Calculated properties

NiHgF3 [Pm-3m, cubic], AFM, alternating (111) planes; BLYP+U; magnetic moment: 0.0 μB per atom
lead nickel tungstate (Pb2NiWO6) [Fm-3m, cubic], +2% axial strain in the [001] direction; DFT-r2SCAN; magnetic moment: 0.2 μB per atom